First-principles data

compound  space group  system  functional  remark  result
polar orthorhombic (Pca21) HfO2 with Sc on 6.25% of the cation sites and compensating vacancies on 1.56% of the O sites  -  (111) film at +2% biaxial strain, one quasi-random Hf30Sc2O63 cell, uniform polarization reversal with the polar and spacer layers swapping roles  r2SCAN+rVV10  this method missed its lab check; another path to the same state is lower; real films switch at far lower fields  intrinsic switching field from the maximum slope of the energy path, forward 15.4 MV/cm; intrinsic coercive field from the maximum slope of the switching path, backward 15.2 MV/cm
Ca-substituted GaN (P63mc, Ga-site dopant fraction 1.39%, dopant density 6.1×10²⁰ cm⁻³)  -  periodic array of neutral dopants, at the undoped r2SCAN lattice, no spin-orbit coupling  r2SCAN  not checked against measurements; its carriers are neither clearly free nor bound; the valence band edge is ill-defined  shift due to doping of the lowest-energy minority-spin level arising from the splitting of the valence band maximum (VBM) -0.089 eV; minority-spin spectral weight carried by the lowest level arising from the splitting of the valence band maximum (VBM) 32 %; shift of the second-lowest minority-spin VBM-derived level upon doping 0.072 eV; share of the valence-band-edge spectral weight in its second-lowest split component (minority spin) 64 %
trimolybdenum silicide  Pm-3n, no. 223  iron diffusion via vacancies, on Mo's site, paired with a vacancy of Mo  r2SCAN  not checked against measurements; an upper bound; activation energies built on it missed their lab check  migration barrier in all three dimensions 2.38 eV; highest saddle-point energy for solute jumps, relative to the most stable solute–vacancy pair 1.62 eV
In2O3 with an amorphous structure  -  In atom (bonded to 6 O; 3.39 Å from the defect) at an O vacancy with one H 3.3 Å away (charge -1; as H on metal; the missing O was bonded to 3 In; the metals nearest to the vacant site are In at 1.4 Å, In at 1.9 Å, In at 2.3 Å, In at 3.1 Å and In at 3.8 Å)  r2SCAN  not checked against measurements; a learned potential made the glass; metals trap two of the electrons, and in HSE06 such forms are almost never as stable as charge +1; without the cell's charged background, about 0.2 eV higher per unit of positive charge; with the core hole its sign may differ  initial-state ΔBE(In 1s) vs. the In mean in the defect-free film -0.02 eV; ΔEB(In 1s, initial state) with respect to the same site in the defect-free cell 0.18 eV
HZO  Pc, no. 7  tungsten-vacancy pair (W_Hf–Vac_O), an ordered alloy, in its lowest form at each charge  HSE06  the supercell may bias an open shell's anisotropy; not checked against measurements  hydrostatic strain-induced shift in formation energy for charge state q = +3 at ΔV/V = -1.5%, with EF at the valence band maximum -36 meV; hydrostatic strain-induced shift in formation energy for charge state q = +3 at ΔV/V = +1.5%, with EF at the valence band maximum 9 meV; strain-induced shift in formation energy under -2% in-plane biaxial strain on (001), q = +3, EF = E_VBM 25 meV; formation energy relative to the unstrained crystal at -1% strain under [100] uniaxial stress, charge +3, Fermi energy at the valence band edge 63 meV; formation energy relative to the unstrained crystal at +1% strain under [100] uniaxial stress, charge +3, Fermi energy at the valence band edge -79 meV
amorphous AlOF model  -  ligand transfer F* + AlCl3 → Cl* + AlFCl2, which hands Cl to a top Al atom (originally bonded to 4 F and 2 O), 1.39 nm² cell  rev-vdW-DF2//r2SCAN+rVV10  not checked against measurements; one site of one small amorphous model; the starting site has a lower form  energy of adsorption before the reaction step (negative if bound) -1.45 eV; reaction energy ΔE = E(separated products) − E(separated reactants) 0.08 eV; energy of the adsorbed products relative to the separated reactants, before desorption -1.44 eV; product desorption energy 1.51 eV
single Pb atom on free-standing ML 1H-MoTe2 with one empty Te column  -  -  HSE06+rVV10 on r2SCAN+rVV10 geometries  not checked against measurements; leaving the opening costs more  penetration barrier through the sheet from the landing site 0.85 eV
V_Si near the SiO2/Si0.5Ge0.5(001) interface (Si0.5Ge0.5 strain-relaxed)  -  1.8 Å into the Si0.5Ge0.5 from interface 2, at a site bonded to 1 Ge + 1 O + 2 Si  HSE06  one site in one model; this method missed its lab check  isotropic 29Si hyperfine splitting constant of the atom bearing the most spin density, in the -1 charge state -434.3 MHz
zinc-blende SiGe  -  nickel-on-silicon substitution (Ni_Si), an ordered alloy, charge -1, spin 1/2, about Cs symmetry, nucleus: Ge with 1 Ni at 2.29 Å and 3 Si at 2.35 to 2.43 Å, 2.29 Å from the atom with the most spin  HSE06  not the lowest state that a search found; not HSE06's ground state; the isotropic part lacks core polarization  isotropic hyperfine coupling A_iso of the ⁷³Ge nucleus 17.4 MHz; ⁷³Ge dipolar hyperfine constant T (A∥ = a_iso + 2T) 3.75 MHz
interstitial B at the coincidence interface of Al3Sc(111) with Si-terminated 3C-SiC(111)  -  one solute atom per 1.16 nm², matched at 4:13 surface cells, rotated by 13.9°, SiC strained by 4.1% and 4.1%  r2SCAN  not checked against measurements; an idealized interface, with no sites tried inside the SiC  lowest segregation energy relative to an interstitial site in bulk Al3Sc (negative = favored) -1.08 eV
non-crystalline Ga-Zn oxide of metal composition Ga:Zn = 1:1  -  O atom (bonded to 1 Ga and 2 Zn; to 1 Ga and 3 Zn without the defect; 3.07 Å from the defect) at an O vacancy (charge +2; the missing O was bonded to 1 Ga and 3 Zn; nearest metals Ga at 2.2 Å, Zn at 2.7 Å, Zn at 2.8 Å, Zn at 2.8 Å and Zn at 3.1 Å)  r2SCAN  such values missed their lab check; a learned potential made the glass; includes a lasting rearrangement of the glass  ¹⁷O C_Q 4.11 MHz; quadrupolar asymmetry parameter ηQ 0.41
dissociation of adsorbed NH3 to adsorbed NH2 and H on Ir(211) with 1.6 preadsorbed acetylacetonate ligands per nm²  -  1.82 nm² cell, acac: acetylacetonate  RPBE//rev-vdW-DF2  the layer has a lower arrangement that the search missed; counts from the reactant's rearranged layer; the search may have missed a lower arrangement of the layer; the clean surface's cell may differ in width  transition-state energy relative to that on the clean surface, both referenced to the gas phase 0.25 eV
zinc-blende AlAs  F-43m  C on As's site next to a vacancy of As, charge 0, Cs symmetry, local vibrational mode: the 4th highest of 11 found about its light atoms, mostly of atoms other than the defect's C  r2SCAN  the defect has a further local mode, which wasn't calculated; may lie within the host's longitudinal optical band  ν_harm 417 cm-1
product adduct in the gas-phase ligand-exchange reaction of In(CH3)2F with Al(CH3)3 to give In(CH3)3 and Al(CH3)2F  -  singlet  PW6B95-D3(BJ)//ωB97X-D3(BJ)  not checked against measurements  H − H(separated reactants) at 298 K -160.1 kJ mol⁻¹
Ge4Se3S  P-1, no. 2  phosphorus-on-germanium substitution (P_Ge), an ordered alloy, on the 2i site with 1 S + 2 Se neighbours at a mean 2.53 Å  DD-RSH-CAM  -  nearest-neighbour distance dNN of P (neighbour: S), charge +1 2.14 angstrom; P off-site displacement, q = +1 0.37 angstrom; nearest-neighbour distance dNN of P (neighbour: Se), charge -1 2.31 angstrom; P off-site displacement, q = -1 0.83 angstrom
Al-terminated Ni2Al3(10-11) with an adsorbed O atom  -  -  rev-vdW-DF2  -  shortest O–Al bond length between adsorbate and surface 1.86 angstrom
WC  P-6m2  F trapped at a vacancy of C, F next to 6 W and 8 C, including the vacancy's formation, F taken from F2 gas, removed C referred to the pure element  r2SCAN  not checked against measurements  heat of solution without zero-point correction 0.36 eV; solution energy E_sol including zero-point energy 0.39 eV
4H-silicon carbide  P6_3mc, no. 186  chlorine-vacancy pair (Cl_C–Vac_Si), on the hexagonal site of C and the quasi-cubic site of Si, net spin 2 μB at charge +1 and 1 μB at charge 0  HSE06  the spin is unsure; the carrier changes its orbital on the way; such barriers missed their lab check, and real ones can be far lower  Marcus barrier height for electron trapping at the defect with charge +1 1.34 eV; Eb,p (classical, CC diagram, q = 0 before capture) 1.27 eV; ΔEb for h⁺ capture (Marcus), initial charge state 0 1.04 eV
gaseous SnHEt  -  name: ethylhydridotin  binary-encounter-Bethe (BEB) theory on G0W0 levels//ωB97X-D3(BJ)  not checked against measurements  ionization rate constant Kiz for Maxwellian electrons at Te = 2 eV 7.4e-16 m³/s; ionization rate constant Kiz for Maxwellian electrons at Te = 3 eV 4.5e-15 m³/s; ionization rate constant Kiz for Maxwellian electrons at Te = 5 eV 2.3e-14 m³/s; ionization rate constant Kiz for Maxwellian electrons at Te = 10 eV 1e-13 m³/s
an S vacancy with added F near the interface of amorphous HfO2 on monolayer WS2  -  1.5 Å into the monolayer WS2 from interface 1  r2SCAN+rVV10  one site in one model; one charge is only metastable; includes a wider rearrangement of the stack; its depth differs with its charge; the same calculation in HSE06 missed its lab check  (-2/-3) charge transition level above the VBM of monolayer WS2 1.89 eV
Si (Fd-3m) with Ti on 0.781% of the Si sites (3.9×10²⁰ cm⁻³)  -  periodic array of neutral dopants, at the undoped r2SCAN lattice, site symmetry -43m  r2SCAN  not checked against measurements  average distance from Ti to its nearest neighbors 2.499 angstrom; Ti off-center displacement 0.00 angstrom; mean nearest-neighbour distance at the substitution site in the pristine host 2.357 angstrom
magnesium oxide  -  gallium-vacancy pair (Ga_Mg–Vac_O), charge 0, spin 1/2, about C4v symmetry, nucleus: Mg with 5 O at 2.06 to 2.11 Å, 2.86 Å from the atom with the most spin, mean of 4 alike  DD-PBE0 on HSE06 geometries  -  ²⁵Mg quadrupolar coupling constant CQ 3.90 MHz; integrated spin magnetization in the atom's Voronoi volume 0.052 electrons
Si-Si scission by F⁻(aq) (Si model cluster: Si(SiH3)(OH)2-SiH3)  -  no further explicit waters, etchant at 1 mol/L, associative path  ωB97M-V/SMD//B3LYP-D4  this method missed its lab check; with so few waters the separated reactants lie too high, so the etchant seems too reactive  free energy of the pre-reaction complex with respect to the isolated reactants at 25 °C -38.8 kJ mol⁻¹; ΔG of TS1 for Si-F bond formation at 25 °C with respect to the separate reactants -24.4 kJ mol⁻¹; Gibbs free energy of the first intermediate (adduct) relative to the separated reactants at 25 °C -53.9 kJ mol⁻¹; Gibbs free energy of TS2 (Si–Si bond cleavage) relative to the separated reactants at 25 °C -49.6 kJ mol⁻¹; free energy of intermediate 2, with the bond cleaved and a new group on the centre, relative to the isolated reactants at 25 °C -58.6 kJ mol⁻¹; ΔG(TS3, H transfer) vs. separated reactants at 25 °C -53.9 kJ mol⁻¹
O-deficient site (V_O) with added F close to the a-HfO2/a-SiO2 interface  -  1.5 Å into the amorphous SiO2 from interface 1  r2SCAN  one site in one model; not checked against measurements  reaction energy for defect passivation using F2 molecules as source or sink of atoms, Fermi level at the middle of the amorphous HfO2 band gap (exothermic negative) -5.29 eV; energy change on passivation from HF, evolving 1/2 H2, with the Fermi level at midgap of amorphous HfO2 (exothermic < 0) -2.47 eV